{"formula": "wurtzite GaN", "sg": "P63mc", "case": "Fe on Ga's site next to Si on Ga's site, charge +1, spin 5/2, about C1 symmetry, nucleus: Ga with 4 N at 1.94 to 1.96 Å, 3.18 Å from the atom with the most spin", "xc": "r2SCAN on HSE06 geometries", "remark": "the isotropic part lacks core polarization; in a test radical the isotropic part was over 25% off the all-electron value", "isotropic hf interaction constant a of ⁶⁹Ga [MHz]": 7.07, "axial hyperfine coupling constant b of ⁶⁹Ga (with A∥ = a + 2b) [MHz]": 1.14}
{"formula": "tantalum(III) nitride", "sg": "Fm-3m", "case": "isolated 1.1 nm thick (100) slab, conduction along [001] at 300 K, 5 atomic planes thick", "xc": "r2SCAN", "remark": "not checked against measurements", "ballistic Landauer conductance per unit width at μ − EF = -0.2 eV [G₀/nm]": 11.9, "ballistic Landauer conductance per unit width at μ − EF = -0.1 eV [G₀/nm]": 13.1, "ballistic Landauer conductance per unit width at μ − EF = +0.1 eV [G₀/nm]": 14.5, "ballistic Landauer conductance per unit width at μ − EF = +0.2 eV [G₀/nm]": 14.5}
{"formula": "α-cristobalite SiO2(101) slab bearing 4.9 single silanols (≡Si-OH) per square nanometer of surface", "case": "band of the bend of CH bonded to two C and Hf (mixed with the C-C stretch of CH bonded to two C and Hf; the highest in wavenumber of 5 such; 4 modes per cell) at the reacting site after the step O-Hf(C5H5)2Cl* + H2O → O-Hf(C5H5)2(OH)* + HCl (earlier: HfCp2Cl2 binds at O-H and loses Cl as HCl), computational cell 1.6 nm² in area", "xc": "PBEsol", "remark": "such values missed their lab check in r2SCAN+rVV10; another conformer than in r2SCAN+rVV10; the product may have lower forms", "intensity-weighted band centre (harmonic) [1/cm]": 1432}
{"formula": "amorphous HfO2 with 6.7 F per nm²", "case": "surface Hf atom (bonded to 3 O and 4 F, and to O of the adsorbate; 2.7 Å below the adsorbate-free surface's top heavy atom) beside intact adsorbed N2O, coverage 0.84 per nm²", "xc": "HSE06 ΔSCF on r2SCAN+rVV10 geometries", "remark": "its lab check passed, but had no case like this; one small patch, and a learned potential made the glass; the surface is metastable, as it has a lower form; its calibration, in a metal, may not carry over; less sure for a transition metal in a compound", "Hf 4f7/2 BE (vs. E_vac of the adsorbate-free surface, one-point calibration to experiment) [eV]": 22.86}
{"formula": "adsorbate-free β-Ga2O3(010)", "case": "surface Ga atom (bonded to 3 O, and to Cl of the adsorbate; 0.1 Å below the adsorbate-free surface's top heavy atom; Ga-O 1.76 to 1.87 Å, Ga-adsorbate Cl 2.41 Å; one of 2 alike) beside reacted SiHCl3 (split into Cl2HSi (on Ga and O) and Cl (on Ga)), surface coverage 0.73 nm⁻²", "xc": "PBEsol ΔSCF on r2SCAN+rVV10 geometries", "remark": "its lab check passed, but had no case like this; the surface is metastable, as it has a lower form; other products may be lower", "Ga 2p3/2 chemical shift referenced to the substrate's own Ga 2p3/2 line [eV]": 0.20}
{"formula": "perovskite SrHfO3 with 1 Zn for Hf and 1 O vacancy in 8 formula units", "case": "lowest arrangement found, stress-free, space group P1, pseudocubic axes a ≤ b ≤ c, single domain at 0 K and fixed strain", "xc": "PBEsol", "remark": "not checked against measurements", "secant permittivity along a between ±1 MV/cm": 28.7, "induced polarization along the a axis at 1 MV/cm for the stiffer field polarity [μC/cm2]": 2.45, "capacitive energy density at an a-axis electric field of 1 MV/cm with the stiffer polarity [J/cm³]": 1.22, "P(1 MV/cm) − P(0) along a in the softer sense [μC/cm2]": 2.45, "energy-storage density W at E = 1 MV/cm (E ∥ a, softer sense) [J/cm³]": 1.23}
{"formula": "Ir(C2H4)2(C5H7O2) on Al-precovered Ir(211) (4.4 Al per nm²)", "case": "1.82 nm² cell, acac: acetylacetonate", "xc": "rev-vdW-DF2", "remark": "an adsorbed state may be short-lived", "Ir–O bond length in the adsorbate [angstrom]": 2.18}
{"formula": "amorphous In-Zn oxide (In:Zn = 1:5)", "case": "O atom (bonded to 2 In and 2 Zn; 3.89 Å from the defect) at interstitial H (charge -1; as a hydroxyl; nearest metals Zn at 2.4 Å, Zn at 2.4 Å, In at 2.6 Å, Zn at 2.7 Å and In at 2.9 Å)", "xc": "r2SCAN", "remark": "such values missed their lab check; a learned potential made the glass; it may ionize in a larger cell; metals trap two of the electrons, and in HSE06 such forms are almost never as stable as charge +1", "nuclear quadrupole coupling constant C_Q of ¹⁷O [MHz]": 4.79, "quadrupolar asymmetry": 0.54}